DFT results

compound & space group & system & theory & calculated E$_{gap}$ [eV] \\
\hline
VMoAlGe$_3$ & Cm, no. 8 & keeping the VMoSiGe$_3$ lattice & DFT-HSE06 & 0.00 \\